Calculated properties

Calculations on ordered W0.75Mo0.25Se0.5S1.5 (space group P-6m2) with DFT-r2SCAN yield a powder SHG coefficient of 6.59 pm/V, a maximum SHG coefficient d for parallel pump and harmonic polarizations of 9.55 pm/V and a nonlinear optical Miller delta δ_M of 0.006 pm/V.
With DFT-r2SCAN, we obtain for SiO2 (silicon(IV) oxide) (space group I-43m) a powder SHG coefficient of 0.20 pm/V, a maximum SHG coefficient d for parallel pump and harmonic polarizations of 0.27 pm/V, an index of refraction of 1.372 and a nonlinear optical Miller delta δ_M of 0.286 pm/V. In experiments on SiO2 (quartz, P3121), the refractive index is 1.542 (single crystal, at 589.3 nm).